DFT results

According to r²SCAN+rVV10, the orthorhombic CsZnInSe3 (130) surface [Cmcm] (remark: perhaps lowered by a distortion) has a surface energy γ of 0.33 J/m2.